Computed values

zinc-blende gallium monoarsenide (F-43m), O atom occupying an As lattice site next to a Zn atom occupying a Ga lattice site (OAs–ZnGa), charge 0, C3v symmetry, atom: the defect's O, with 3 Ga as neighbours by DFT-r2SCAN -> on-site force constant along the stiffest axis (all other atoms fixed) 8.53 eV/Å², self-force constant along the middle principal axis with the rest of the lattice frozen 8.51 eV/Å², on-site IFC (softest axis, other atoms fixed) 3.79 eV/Å²
HfO2 (Pca21), C on O's site next to N on O's site, charge -1, at a 4-fold site of O, C1 symmetry, atom: the defect's N, with 1 C and 4 Hf as neighbours by DFT-r2SCAN -> on-site force constant along the stiffest axis (all other atoms fixed) 24.1 eV/Å², self-force constant along the middle principal axis with the rest of the lattice frozen 14.7 eV/Å², on-site IFC (softest axis, other atoms fixed) 7.43 eV/Å²
4H-SiC (P63mc), B on Si's site next to interstitial O, 4H polytype, charge 0, C1 but nearly Cs symmetry, atom: the defect's B, with 1 O and 2 C as neighbours by DFT-r2SCAN -> on-site force constant along the stiffest axis (all other atoms fixed) 41.1 eV/Å², self-force constant along the middle principal axis with the rest of the lattice frozen 28.4 eV/Å², on-site IFC (softest axis, other atoms fixed) 13.2 eV/Å²
HfZrO4 (Pc), C on O's site next to Sc on Hf's site, polar orthorhombic phase, Hf and Zr in alternate (001) planes, charge +2, at a 3-fold site of O, C1 symmetry, atom: the defect's C, with 2 O, 1 Zr, 1 Sc and 1 Hf as neighbours by DFT-r2SCAN -> on-site force constant along the stiffest axis (all other atoms fixed) 39.8 eV/Å², self-force constant along the middle principal axis with the rest of the lattice frozen 25.3 eV/Å², on-site IFC (softest axis, other atoms fixed) 10.4 eV/Å²
w-aluminium nitride, Li atom occupying an Al lattice site next to H at an interstitial site (Li(Al)–H(i)), charge -1, C3v symmetry, atom: the defect's Li, with 1 H, 4 N and 3 Al as neighbours by DFT-r2SCAN -> on-site force constant along the stiffest axis (all other atoms fixed) 8.87 eV/Å², self-force constant along the middle principal axis with the rest of the lattice frozen 8.66 eV/Å², on-site IFC (softest axis, other atoms fixed) 5.10 eV/Å²
hexagonal La2O3 (P-3m1), N on O's site next to Si on La's site, charge -2, at a 6-fold site of O, C1 but nearly Cs symmetry, atom: the defect's N, with 1 Si, 5 La and 4 O as neighbours by DFT-r2SCAN -> on-site force constant along the stiffest axis (all other atoms fixed) 17.7 eV/Å², self-force constant along the middle principal axis with the rest of the lattice frozen 7.61 eV/Å², on-site IFC (softest axis, other atoms fixed) 7.32 eV/Å²
3C-gallium monophosphide, O atom occupying a P lattice site next to an O atom occupying a P lattice site (OP–OP), charge -2, C1 symmetry, atom: the defect's O with the longer distance to its nearest Ga, with 3 Ga as neighbours by DFT-r2SCAN (remark: the cell may be too small) -> on-site force constant along the stiffest axis (all other atoms fixed) 13.3 eV/Å², self-force constant along the middle principal axis with the rest of the lattice frozen 10.9 eV/Å², on-site IFC (softest axis, other atoms fixed) 3.85 eV/Å²
2H-WSe2 (P63/mmc), Cl on Se's site next to Ta on W's site, 2H polytype, at the measured lattice, charge 0, Cs symmetry, atom: the defect's Cl, with 2 W and 1 Ta as neighbours by DFT-r2SCAN -> on-site force constant along the stiffest axis (all other atoms fixed) 10.1 eV/Å², self-force constant along the middle principal axis with the rest of the lattice frozen 9.64 eV/Å², on-site IFC (softest axis, other atoms fixed) 9.31 eV/Å²
zinc-blende CdTe (F-43m), F on Te's site next to a vacancy of Cd, charge -1, Cs symmetry, atom: the defect's F, with 2 Cd as neighbours by DFT-r2SCAN -> on-site force constant along the stiffest axis (all other atoms fixed) 7.88 eV/Å², self-force constant along the middle principal axis with the rest of the lattice frozen 1.88 eV/Å², on-site IFC (softest axis, other atoms fixed) 0.95 eV/Å²